{"formula": "diamond cubic Si", "sg": "Fd-3m", "case": "interstitial Nb, charge +2, spin 3/2, about Td symmetry, nucleus: Si with 4 Si at 2.35 to 2.36 Å, 5.96 Å from the atom with the most spin, mean of 12 alike", "xc": "HSE", "remark": "sensitive to the k-mesh; the isotropic part lacks core polarization", "²⁹Si A-tensor principal component of least magnitude [MHz]": -1.48, "²⁹Si A-tensor principal component of second-largest magnitude [MHz]": -1.48, "silicon-29 hyperfine interaction along the principal axis of strongest coupling [MHz]": -2.45}
{"formula": "beta-Si3N4", "case": "C in an interstitial position (C_i), charge -1, spin 1/2, about Cs symmetry, nucleus: Si with 4 N at 1.73 to 1.74 Å, 4.8 Å from the atom with the most spin, mean of 2 alike", "xc": "HSE", "remark": "the isotropic part lacks core polarization", "²⁹Si A-tensor principal component of least magnitude [MHz]": -2.39, "²⁹Si A-tensor principal component of second-largest magnitude [MHz]": -2.57, "silicon-29 hyperfine interaction along the principal axis of strongest coupling [MHz]": -3.25}